First-principles data

LaFeSi2 in Cmcm, (001) surface, 8.0 Å film by HSE12s => net magnetic moment 0.70 μB per atom
Mn6CN2 in P-31m by hybrid DFT (HSE06) => net magnetic moment 1.79 μB per atom
IrCo3Ni2 in P3m1 by HISS (remark: doubtful: the run may have ended in a false, metastable or unconverged electronic or spin state) => net magnetic moment 1.37 μB per atom
AgCuF6 (11-20) in R-3, film 7.9 angstroms in thickness by HISS => net magnetic moment 0.00 μB per atom
MnFeSi in P-62m by DFT (PBEsol) => net magnetic moment 1.33 μB per atom
U2N2Te in I4/mmm by SCAN+rVV10 => net magnetic moment 0.80 μB per atom
Mn3CoSi in P213 by DFT (r2SCAN) => net magnetic moment 2.40 μB per atom
Pt4NiAg in P4/mmm by hybrid DFT (HSE06) => net magnetic moment 0.36 μB per atom
Cr2GaC in R-3m by TM => net magnetic moment 0.44 μB per atom
perovskite CaCrO3 (001), film 5.2 angstroms in thickness by DFT (PBEsol) (remark: not the ground state) => net magnetic moment 0.40 μB per atom
Ca3Co4Ga2 (010) in C2/m, film 8.2 angstroms in thickness by DFT (PBEsol) => net magnetic moment 0.31 μB per atom
U2RuC2 (001) in I4/mmm, film 6.2 angstroms in thickness by DFT-LDA (remark: doubtful) => net magnetic moment 0.29 μB per atom
Co3Pt4Ni (100) in I4/mmm, film 5.7 angstroms in thickness by DFT (r2SCAN) => net magnetic moment 1.16 μB per atom
Rb2CrCl4 (100) in I4/mmm, film 7.4 angstroms in thickness by DFT (r2SCAN) => net magnetic moment 0.57 μB per atom
Ca4FeO5 in I4/m by DFT (r2SCAN) => net magnetic moment 0.40 μB per atom
CoPt (101) in P4/nmm, film 10.0 angstroms in thickness by HSE12s (remark: doubtful: the cells may be in different spin or electronic states, so their differences needn't come from the stated change) => net magnetic moment 1.26 μB per atom
MoRuIrO6 (11-20) in P3m1, film 6.9 angstroms in thickness by DFT (r2SCAN) (remark: doubtful) => net magnetic moment 0.11 μB per atom
V2MoMn, (110)-cut slab, thickness of about 8 Å, with substitution of the outermost Mn by Fe by DFT (r2SCAN) (remark: doubtful) => net magnetic moment 0.32 μB per atom
CrRh2Te4 in C2/m, (001) surface, 5.9 Å film by HISS => net magnetic moment 0.57 μB per atom
Rb2CuCl2Br2 (001) in Cmce, film 3.6 angstroms in thickness by DFT (r2SCAN) => net magnetic moment 0.14 μB per atom
AgMnSe2 in R3m, (11-20) surface, 7.3 Å film by DFT (r2SCAN) (remark: not the ground state) => net magnetic moment 1.00 μB per atom
LaFe2Si in R-3m by DFT (r2SCAN) => net magnetic moment 0.88 μB per atom
Co2AgAl (11-20) in P3m1, film 8.1 angstroms in thickness by r²SCAN+rVV10 => net magnetic moment 0.93 μB per atom
MnCo3Ga4 in P4/mmm by PBEsol+SOC => net magnetic moment 0.31 μB per atom
FeCo5Pd2 (11-20) in P3m1, film 3.8 angstroms in thickness by hybrid DFT (HSE06) (remark: doubtful: the cells may be in different spin or electronic states, so their differences needn't come from the stated change) => net magnetic moment 1.76 μB per atom
TaMoFe4 (10-10) in P-3m1, film 12.1 angstroms in thickness by DFT (PBEsol) (remark: doubtful) => net magnetic moment 0.64 μB per atom
Co4PdPt2Mn2 in C2/m by DFT (PBEsol) => net magnetic moment 1.55 μB per atom
Hf2CrSi2 (100) in P4/mbm, film 16.0 angstroms in thickness by SOGGA => net magnetic moment 0.19 μB per atom
Ir2NiO6 (001) in P4_2/mnm, film 9.2 angstroms in thickness by BEEF-vdW => net magnetic moment 0.19 μB per atom
CeIr2Sn2 in P4/nmm, (100) surface, 8.8 Å film by TASK => net magnetic moment 0.04 μB per atom
Rh4Co in R-3m by DFT-LDA => net magnetic moment 0.36 μB per atom
LaMn2SiN (100) in Cmcm, film 7.6 angstroms in thickness by hybrid DFT (HSE06) (remark: not the ground state) => net magnetic moment 1.32 μB per atom